Simulation summary

Al1 In5 P4 Sb2 (space group Cm, #8)
functional: SOGGA
volume: 27.1 Å³/atom

Ir2 Sn1 Sr2 (space group C2/c, #15)
functional: PBEsol
volume: 24.1 Å³/atom